- Nb6Pt7 (R-3m): DFT (LDA) (remark: doubtful: it includes the strain energy of another functional's geometry) formation energy -0.46 eV/atom
- VCrB2 (Amm2, no. 38): RPA@r2SCAN formation energy -0.67 eV/atom
- VCrMnGe (F-43m): WC (remark: doubtful: it includes the strain energy of another functional's geometry) formation energy -0.21 eV/atom
- Ti6In2O (P-3m1, no. 164), initial space group P-3m1: DFT-HSE06 (remark: doubtful: it includes the strain energy of another functional's geometry) formation energy -0.79 eV/atom
- MgHg3S2Se2 (R-3m, no. 166): r2SCAN+rVV10 (remark: doubtful: it includes the strain energy of another functional's geometry) formation energy -0.49 eV/atom
- Mg8TiSi3Se16 (Pm, no. 6): DFT-PBEsol formation energy -0.96 eV/atom
- PbPd6Bi (P4/mmm, no. 123): rMS-RPBEl formation energy -0.26 eV/atom
- Ca3Nb2O8 (R-3m, no. 166): DFT-HSE06 formation energy -3.00 eV/atom